Calculated properties

At the PBEsol level, Ag3AuCd2O8 (space group P-1) (-3.6% biaxial strain in the (010) plane) shows a strain-induced change in total energy of 19.45 meV atom⁻¹ and a mean biaxial stress (tension positive) of -7.027 GPa.
According to r2SCAN, orthorhombic-I HfO2 (space group Pbca) (+2% uniaxial strain along [100]) (remark: doubtful) has a strain-induced change in total energy of 4.625 meV atom⁻¹.